hexagonal SrPdSi (P6₃/mmc) / optB86b-vdW / V/N: 23.3 Å3/atom
hexagonal ScIr₂Al₃ (P6/mmm) / LDA (VWN) / calculated band gap: 0.00 eV
orthorhombic Sc₄As₃S (Cmmm), (001)-plane biaxial strain: -2% / HSE06 (remark: without LO-TO splitting) / top zone-centre optical mode: 306 cm-1
Ba2IrZnN (P4/mmm), -2% uniaxial strain along [110] / HISS / DOS near EF (about ±0.2 eV): 0.415 states/eV per atom / energy difference ΔE with respect to the unstrained lattice: 0.975 meV per atom / uniaxial stress (+ tensile, − compressive): -0.758 GPa
trigonal Cs₃FCl₂ (P-3m1) / HSE06+BSE / ground-state direct-exciton binding energy: 1.012 eV / lowest bright exciton energy: 5.285 eV / index of refraction at 589 nm (excitons included): 1.695
hexagonal ZrV₂B₆ (P6/mmm) / PET-OMAD-S (machine-learned potential) / formation enthalpy: -0.82 eV atom⁻¹
rhombohedral BaBi₂ZrO₆ (R-3) / r²SCAN (remark: without LO-TO splitting) / top zone-centre optical mode: 635 cm-1
NaCl-type indium monotelluride / PBEsol+SOC (remark: without LO-TO splitting) / top zone-centre optical mode: 89 cm-1
monoclinic KHO (P2₁) / LDA / calculated band gap: 4.14 eV
tetragonal barium metatantalate (P4/mmm) / LC-ωPBE / calculated band gap: 9.04 eV [observed: BaTa2O6 (orthorhombic): band gap = 4.1 eV]
monoclinic Y₂AuZn (Pm) / r²SCAN / DOS near EF (about ±0.2 eV): 0.681 states/eV per atom / average Fermi velocity: 3.251 10⁵ m/s / Drude plasma energy ħω_p averaged over directions: 3.250 eV / ρ0λ averaged over transport directions: 18.88 10⁻¹⁶ Ω m²
tetragonal SnPb₃ (P-4m2) / PET-MAD-S 1.6 (machine-learned potential) / ω_max(Γ) of the simulation cell: 147.6 cm-1 / ΔH_mix from the Fd-3m end members Sn and Pb: 14.36 meV per atom
ScAgGa (Amm2) / MACE-MPA-0 (machine-learned potential) / V/N: 18.8 Å3/atom
trigonal bismuth oxysulfide (P-3m1), (0001)-plane biaxial strain: -1% / AM05 (remark: without LO-TO splitting) / top zone-centre optical mode: 382 cm-1
hexagonal SrCaNCl (P6₃mc) / r²SCAN / crystallographic density Dx: 3.510 g/cm^3 / mean nearest-neighbour distance: 2.627 Å / unit-cell parameter a: 3.756 Å / c-axis lattice parameter: 13.72 Å / average of the 6 shortest interatomic distances from the Cl site: 3.050 Å
orthorhombic NbRh₂Hg (Fmmm) / r²SCAN / DOS near EF (about ±0.4 eV): 0.416 states/eV per atom / ω_max(Γ) of the simulation cell: 212.8 cm-1
Ti3MoC2N2 (Cmmm) / r2SCAN+SOC / calculated band gap: 0.00 eV
rhombohedral BaAu₃ (R-3m) / vdW-DF-cx / formation enthalpy: -0.51 eV atom⁻¹
trigonal CaMg₅P₄ (P-3m1), (0001)-plane biaxial strain: +0.8% / HSE06 / calculated band gap: 1.87 eV
CdCN2 (R-3m), -0.8% biaxial strain in the (11-20) plane / SevenNet-l3i5+D3(BJ) (machine-learned potential) / energy difference ΔE with respect to the unstrained lattice: 0.841 meV per atom / average in-plane stress (σxx + σyy)/2 (tensile > 0): -1.259 GPa
orthorhombic TiNiAl₂ (Cmcm), at the lattice parameters of ScNiAl₂ / N12 / DOS near EF (about ±0.2 eV): 0.733 states/eV per atom
bcc vanadium, uniaxially strained by +1.5% along [111] / r²SCAN (remark: doubtful: the average over energy may be far from the value at the Fermi level itself, and can even change the other way) / DOS near EF (about ±0.2 eV): 1.698 states/eV per atom
NiNbTe (P3m1) / RPA@r2SCAN (remark: doubtful: it includes the strain energy of another functional's geometry) / formation enthalpy: 0.08 eV atom⁻¹
A15 Fe (Pm-3n), +2.4% biaxial strain in the (001) plane, other dimensions held / GGA-PBEsol / DOS near EF (about ±0.2 eV): 1.260 states/eV per atom / spin polarization near EF: 27.65 % / maximum local spin moment: 2.226 μB / energy difference ΔE with respect to the unstrained lattice: 19.65 meV per atom / average in-plane stress (σxx + σyy)/2 (tensile > 0): 11.01 GPa [observed: unstrained Fe (γ (fcc), Fm-3m): ordered moment = 0.7 μB (for Fe, approximate, metastable γ-Fe at low temperature)]